Calculated properties

Crystal; Space group; System; Theory; Formation energy [eV]
Ga₄Se₃S; C2/m, monoclinic; neutral Se on the S site, 32-atom cell, μ_i = μ_i(pure element); r2SCAN+rVV10; 0.28